Compound  Space group  System  Functional  Remark  Result
Al4TaTi  Amm2, no. 38  -  PBE  doubtful: it includes the strain energy of another functional's geometry  formation energy -0.32 eV per atom
Zn3Sc  P63/mmc, no. 194  -  PBE  -  lattice constant a 5.910 Å; lattice constant c 4.394 Å; density 6.025 g/cm³; mean distance to the nearest neighbour 2.758 Å; shortest distance between two atoms 2.734 Å
Ta3TiO8  P2/m, no. 10  -  PBEsol  -  density of states within about 0.4 eV of the Fermi level 0.446 states/eV per atom; spin polarisation near the Fermi level 13.50 %; largest spin moment on one atom 0.375 μB
Cu6As2P3Br3  R3, no. 146  point defect Pb_As (site 1 of 2), sublattice concentration 1/4  LDA  doubtful  net spin moment of the cell 0.001 μB; largest spin moment on one atom 0.000 μB
Zr2HfN3 (001)  Immm, no. 71  d_slab = 4.9 Å  PBE  -  work function 3.20 eV
Ge3C  R3m, no. 160  -  LDA  -  lattice constant a 3.575 Å; lattice constant c 18.11 Å; density 5.715 g/cm³; mean distance to the nearest neighbour 2.106 Å; shortest distance between two atoms 1.983 Å
TiSn2Se6  P-3m1  neutral Sn-on-Ti antisite, 36-atom cell, from the pure elements  LDA  -  formation energy 2.52 eV
Th3Y  Pm-3m, no. 221  -  r2SCAN  -  lattice constant a 5.061 Å